Calculated properties

1. amorphous-phase ZnSnO₃, reaction Sn-O + H2 → Sn-H + H-O of one molecule with one Sn-O bond, local geometry of one site picked for a low-energy final state: 1.96 Å bond from the attacked Sn (5 O ligands) to the leaving O (bound to 1 Sn and 2 Zn, angles to the bond 110° and 112°): transition-state theory on r2SCAN+rVV10 (remark: not checked against measurements; a learned potential made the glass; other bonds change too; the search is unsure in glasses with a metal; reducing the cations instead may be far more favourable; the attacked bond doesn't fully break; no tunnelling or back reaction) log10 rate coefficient (s⁻¹, molecule already at the bond, 400 °C) 5.9, log10 per-bond rate (s⁻¹, equilibrated with 1 bar of gas, 400 °C) -5.6, log10 rate coefficient (s⁻¹, molecule already at the bond, 900 °C) 8.8, log10 per-bond rate (s⁻¹, equilibrated with 1 bar of gas, 900 °C) -0.3
2. amorphous-phase GeO₂, reaction Ge-O + HBr → Ge-Br + H-O of one molecule with one Ge-O bond, single 1.74 Å bond picked for low TS energy, attacked Ge 4-fold coordinated by O, leaving O 2-fold coordinated by Ge, bond angle at that O 131°: transition-state theory on r2SCAN+rVV10 (remark: not checked against measurements; a learned potential made the glass; may be several orders of magnitude too high; rough, as the saddle's unstable mode wasn't resolved; the attacked bond doesn't fully break; a higher saddle may lie on the way; no tunnelling or back reaction) log10 rate coefficient (s⁻¹, molecule already at the bond, 25 °C) 10.5, log10 per-bond rate (s⁻¹, equilibrated with 1 bar of gas, 25 °C) 6.9
3. borophosphosilicate glass (BPSG) with 3 B and 2 P atoms per 14 Si atoms (Si₂₈B₆P₄O₇₅ cell), reaction Si-O + HCl → Si-Cl + H-O of one molecule with one Si-O bond, single 1.62 Å bond picked for low TS energy, attacked Si 4-fold coordinated by O, leaving O 2-fold coordinated by Si, bond angle at that O 137°: transition-state theory on r2SCAN+rVV10 (remark: not checked against measurements; the glass is a bond-switching model; may be several orders of magnitude too high; rough, as the saddle's unstable mode wasn't resolved; a higher saddle may lie on the way; no tunnelling or back reaction) log10 rate coefficient (s⁻¹, molecule already at the bond, 25 °C) -11.1, log10 per-bond rate (s⁻¹, equilibrated with 1 bar of gas, 25 °C) -11.1
4. amorphous-phase Hf₂Si₂O₅N₂, reaction Si-N + H2 → Si-H + H-N of one molecule with one Si-N bond, at one 1.74 Å bond picked as typical, with the attacked Si bonded to 1 O and 3 N, and the leaving N to 2 Si and 1 Hf at angles of 91° and 138° to the bond: transition-state theory on r2SCAN+rVV10 (remark: not checked against measurements; a learned potential made the glass; other bonds change too; the search is unsure in glasses with a metal; the attacked bond doesn't fully break; no tunnelling or back reaction) log10 rate coefficient (s⁻¹, molecule already at the bond, 400 °C) -9.1, log10 per-bond rate (s⁻¹, equilibrated with 1 bar of gas, 400 °C) -13.5, log10 rate coefficient (s⁻¹, molecule already at the bond, 900 °C) -0.2, log10 per-bond rate (s⁻¹, equilibrated with 1 bar of gas, 900 °C) -5.0
5. inward diffusion of C at the N-terminated ε-TaN(10-11) surface, 1.2 C atoms/nm², from its most stable site on the surface to that up to 2.15 Å deep: BEEF-vdW + harmonic transition-state theory on rescaled rev-vdW-DF2 geometries and vibrations (remark: not checked against measurements; rough, as the saddle is mainly a motion of other atoms) common logarithm of the first-order rate constant (s⁻¹) at 200 °C -5.8, common logarithm of the first-order rate constant (s⁻¹) at 300 °C -2.5, common logarithm of the first-order rate constant (s⁻¹) at 400 °C -0.3
6. out-diffusion of H at the ferromagnetically ordered Ni(111) surface, weakest-bound H, 10.5/nm² coverage (5 per cell), rest still adsorbed on the surface, transfer from the most stable site 0–2.15 Å deep up to the most stable surface site, no tunneling correction: RPBE + harmonic transition-state theory on rescaled rev-vdW-DF2 geometries and vibrations (remark: not checked against measurements) common logarithm of the first-order rate constant (s⁻¹) at 200 °C 10.0, common logarithm of the first-order rate constant (s⁻¹) at 300 °C 10.5, common logarithm of the first-order rate constant (s⁻¹) at 400 °C 10.9
7. N diffusion into the Ni/Si-terminated NiSi(010) surface, a, b, c labelled so that b < a < c, most weakly bound adatom of the N layer at 5.2 atoms per square nanometre (3 per cell), all other adatoms left adsorbed, from the lowest-energy site on the surface to the lowest-energy site no deeper than 2.15 Å: r2SCAN+rVV10 + harmonic transition-state theory on rescaled rev-vdW-DF2 geometries and vibrations (remark: not checked against measurements) common logarithm of the first-order rate constant (s⁻¹) at 200 °C -15.2, common logarithm of the first-order rate constant (s⁻¹) at 300 °C -10.3, common logarithm of the first-order rate constant (s⁻¹) at 400 °C -6.8
8. H diffusing inward at the Al-terminated γ-TiAl(110) surface, indices of the four-atom cell, 1.5 H atoms/nm², from its most stable site up to 2.15 Å deep to that 2.15 to 5 Å deep, no tunneling: r2SCAN+rVV10 + harmonic transition-state theory on rescaled rev-vdW-DF2 geometries and vibrations (remark: not checked against measurements; the slab may have a lower magnetic state) common logarithm of the first-order rate constant (s⁻¹) at 200 °C 6.8, common logarithm of the first-order rate constant (s⁻¹) at 300 °C 7.8, common logarithm of the first-order rate constant (s⁻¹) at 400 °C 8.6
9. H penetration into Rh(100), depth window 0–2.15 Å → 2.15–4.3 Å for the most weakly bound of 10.4 H nm⁻² (6/cell), between the most stable sites of each window, other adatoms on the surface, no tunneling: RPBE + harmonic transition-state theory on rescaled rev-vdW-DF2 geometries and vibrations (remark: not checked against measurements; the saddle leads to a state with another adatom moved) common logarithm of the first-order rate constant (s⁻¹) at 200 °C 8.4, common logarithm of the first-order rate constant (s⁻¹) at 300 °C 9.1, common logarithm of the first-order rate constant (s⁻¹) at 400 °C 9.7
10. outward hopping of O at the Si termination of TaSi₂(101̄2), O adlayer at 9.8 at./nm² (10 at./cell), only the most weakly held atom starting below the surface, from its energetically preferred site within a depth of 2.15 Å to its preferred surface site: rev-vdW-DF2 + harmonic transition-state theory (remark: not checked against measurements; a whole plane shifted sideways, so it may depend on the slab's size) common logarithm of the first-order rate constant (s⁻¹) at 200 °C -13.2, common logarithm of the first-order rate constant (s⁻¹) at 300 °C -8.6, common logarithm of the first-order rate constant (s⁻¹) at 400 °C -5.4
11. N in-diffusion at Mo(321) (stepped surface), most weakly bound N adatom at a coverage of 10.8 atoms/nm² (6 per cell), the rest remaining adsorbed, from its most stable surface site to its most stable subsurface site within 2.15 Å of the surface: RPBE + harmonic transition-state theory on rescaled rev-vdW-DF2 geometries and vibrations (remark: not checked against measurements; a whole plane shifted sideways, so it may depend on the slab's size) common logarithm of the first-order rate constant (s⁻¹) at 200 °C -8.2, common logarithm of the first-order rate constant (s⁻¹) at 300 °C -4.5, common logarithm of the first-order rate constant (s⁻¹) at 400 °C -1.9
12. amorphous-phase HfSiO₄, reaction Si-O + NH3 → Si-NH2 + H-O of one molecule with one Si-O bond, for one representative 1.62 Å Si–O bond, attacked Si coordinated by 4 O, leaving O by 2 Si, Si–O–Si angle 133°: transition-state theory on r2SCAN+rVV10 (remark: not checked against measurements; a learned potential made the glass; other bonds change too; may be several orders of magnitude too high; the search is unsure in glasses with a metal; includes the molecule's move from another atom, where it may react more easily; a higher saddle may lie on the way; the search may have missed a lower form; no tunnelling or back reaction) log10 rate coefficient (s⁻¹, molecule already at the bond, 25 °C) -11.4